{"compound": "reaction CH3C(O)NCH2* + O* → CH3C(O)NCH* + OH* on the Ru(10-15) surface", "method": "r²SCAN+rVV10//rev-vdW-DF2", "remark": "the same calculation in rev-vdW-DF2 missed its lab check", "Ea relative to separately adsorbed reactants [eV]": 1.59}